DFT-PBEsol gives Ba2Li6In [P-3m1] (+3% uniaxial strain along [0001]) (remark: doubtful: the k-mesh, or the interpolation on it, may be too coarse) a density of states within about 0.2 eV of the Fermi level of 0.571 states/eV per atom, an energy relative to the unstrained cell of 0.830 meV/atom and a uniaxial stress, positive in tension of 0.492 GPa.